[PET-OMAD-S+D3(BJ) (machine-learned potential)] In5Ga2AlN8 (space group P3m1), [1-100]–[11-20] shear strain: +3.38%: strain energy = 2.964 meV per atom, σ_shear = 2.050 GPa
[r2SCAN+SOC] Mg2Sc2Pd3Pt9 (space group Fmm2) (remark: doubtful: it includes the strain energy of another functional's geometry): total energy with respect to the I4/mmm-ordered phase = -0.960 meV per atom
[DFT (LDA)] C14H10Br4FeS9 (space group P-1), at 4 GPa: calculated bandgap = 0.00 eV
[DFT (PBEsol)] Cu2GaAlTe2Se2 (space group C2): volume per atom = 24.1 A^3/atom